{"formula": "Sr3Zn6Ga3PbGe2", "sg": "No. 42", "xc": "r2SCAN", "mean interatomic distance between lead and its 5 nearest neighbouring atoms [Å]": 2.807}
{"formula": "Pd7Pb8", "sg": "P2/m", "xc": "r2SCAN", "mean interatomic distance between lead and its 5 nearest neighbouring atoms [Å]": 2.871}